Calculated properties

| compound | symmetry | system | theory | remark | b(⁹¹Zr) (axial hf coupling, A∥ = a + 2b) [MHz] |
|---|---|---|---|---|---|
| HfZrO4 | Pc | Al on Zr's site next to Y on Zr's site, polar orthorhombic phase, Hf and Zr in alternate (001) planes, charge -1, spin 1/2, about C1 symmetry, nucleus: Zr with 7 O at 2.06 to 2.25 Å, 3.6 Å from the atom with the most spin | PBEsol on HSE06 geometries | this charge is never the stable one; the isotropic part lacks core polarization | -0.31 |
| baddeleyite (ZrO2) | - | lanthanum–scandium complex (LaZr–ScZr), charge -1, spin 1/2, about C1 symmetry, nucleus: Zr with 7 O at 2.02 to 2.37 Å, 2.09 Å from the atom with the most spin | r2SCAN on HSE06 geometries | this charge is never the stable one; the isotropic part lacks core polarization; in a test radical the isotropic part was over 25% off the all-electron value | -0.66 |
| AlN | - | scandium–zirconium complex (ScAl–ZrAl), charge 0, spin 1/2, about C1 symmetry, nucleus: Zr with 4 N at 2.04 to 2.12 Å, part of the defect and with the most spin | r2SCAN on HSE06 geometries | hardly checked against measurements for such a metal; the orbital term is left out, and may be large; the isotropic part lacks core polarization; in a test radical the isotropic part was over 25% off the all-electron value | -26.1 |
| ZrSiO4 | #141 | fluorine–nitrogen complex (FO–NO), charge -1, spin 1/2, about Cs symmetry, nucleus: Zr with 7 O at 2.15 to 2.32 Å and 1 F at 2.26 Å, with the most spin | PBEsol on HSE06 geometries | hardly checked against measurements for such a metal; this charge is never the stable one; the orbital term is left out, and may be large; the isotropic part lacks core polarization | 20.1 |
| o-HfO2 | #29 | yttrium–zirconium complex (YHf–ZrHf), charge 0, spin 1/2, about C1 symmetry, nucleus: Zr with 7 O at 2.04 to 2.25 Å, part of the defect, 4.38 Å from the atom with the most spin | DD-PBE0 on HSE06 geometries | the electron may be partly the host's own; the isotropic part lacks core polarization | -0.14 |
| α-Al2O3 | - | magnesium–zirconium complex (MgAl–ZrAl), charge +1, spin 1/2, about C1 symmetry, nucleus: Zr with 6 O at 1.98 to 2.18 Å, part of the defect, 4.33 Å from the atom with the most spin | r2SCAN on HSE06 geometries | the isotropic part lacks core polarization; in a test radical the isotropic part was over 25% off the all-electron value | -0.63 |
| bixbyite In2O3 | - | zirconium–fluorine complex (Zr_{In}–F_{i}), charge +1, spin 1/2, on the In site with 6 O at a mean 2.19 Å, about C1 symmetry, nucleus: Zr with 6 O at 2.08 to 2.19 Å and 1 F at 2.09 Å, part of the defect, 2.14 Å from the atom with the most spin | DD-PBE0 on HSE06 geometries | a lower, rearranged state exists; the isotropic part lacks core polarization | -0.41 |